DFT results

calcium nickel silver arsenide (Ca2Ni4AgAs3) (P-4m2) by PET-OMat-S (machine-learned potential) → B_0 98 GPa